Computed values

Cs2KGaP2 in #72 by r2SCAN+rVV10 → principal EFG component Vzz at the P site -6.34 ×10²¹ V/m², asymmetry parameter η of the P EFG tensor 0.31
Ti4GaSbN2 in #187 by r²SCAN → principal EFG component Vzz at the Ga site -15.7 ×10²¹ V/m², asymmetry parameter η of the Ga EFG tensor 0.00, Ga quadrupolar coupling constant CQ (absolute value) 64.9 MHz, max. NQR freq. (Ga) 32.4 MHz, principal EFG component Vzz at the Sb site -21.0 ×10²¹ V/m², asymmetry parameter η of the Sb EFG tensor 0.00